Ag3Pd3InSb [Imm2] by PET-OMAD-S (machine-learned potential) -> mean atomic volume 17.0 Å^3/atom
Ti$_2$NiAl [P4/mmm], neutral H interstitial, vs. pure elements, 32 atoms/cell by HSE06 (remark: doubtful: it includes the strain energy of another functional's geometry) -> ΔE$_f$ -0.48 eV
ordered Mg$_{0.5}$Hg$_{0.5}$Te (11$\bar{2}$0) surface [P3m1], 9.2 Å thick film by HSE06 -> electron affinity (EA) 3.75 eV
CuVO$_3$ [Im$\bar{3}$] by PET-MAD-S 1.6 (machine-learned potential) -> mean atomic volume 9.3 Å^3/atom
La4GaSn3 [Pmm2], Zn substituting for Sn (site 2 of 3), 1 in 12 by r2SCAN+SOC -> mean density of states in a window of roughly ±0.4 eV centred on E$_F$ 0.835 states/eV per atom
wolframite-type gallium niobate (010) surface, 16.7 Å thick film by r2SCAN+D3(BJ)-ATM -> electron affinity (EA) 4.38 eV
Fe3Co6NiPd5 [Cm] by EAM (force field) (remark: doubtful) -> enthalpy of mixing ΔH$_{mix}$ from the R3m end members FeCo$_2$Ni$_2$ and FeCo$_2$Pd$_2$ 4.678 meV/atom
MgZr$_4$Cu [P4/mmm] by EAM (force field) -> elastic stiffness c44 60.65 GPa, ν (Hill average) 0.348, speed of sound (longitudinal, polycrystalline) 4.796 km s⁻¹, polycrystalline shear wave velocity 2.315 km s⁻¹, θ$_D$ from elastic constants 283.3 K
TaMoS2Se2, sheet by TASK -> mean density of states in a window of roughly ±0.4 eV centred on E$_F$ 0.418 states/eV per atom
Y5ScN6 [C2/m], (010) surface, 5.1 Å film by HSE06 -> VBM depth below vacuum 2.60 eV
BaSrPdAl (11$\bar{2}$0) surface [R3m], 6.6 Å thick film by r2SCAN+D3(BJ) -> specific surface energy 0.68 J m-2
V4N3 [I4/mmm], (100) surface, 8.1 Å film by r2SCAN -> specific surface energy 1.42 J m-2